{"formula": "cubic cesium sodium iron chloride", "case": "(110) slab, 14.5 Å thick layer", "xc": "mBEEF", "electron affinity [eV]": 5.79}